Calculations on an F interstitial at the Σ3(111)[1-10] symmetric tilt boundary in CaF2-type NiSi₂ (most stable site, one solute atom per 0.88 nm²) with r²SCAN yield a distance from the F solute to the nearest Si atom of 1.72 angstrom, a net Bader charge of the F solute of -0.99 e and a Voronoi cell volume of the F solute of 19.8 Å3.